Calculated properties

When Pd₂HfP₂ (space group P3̄m1, #164) is calculated with PBEsol, the electron-phonon resistivity at 300 K is 21.4 μΩ-cm.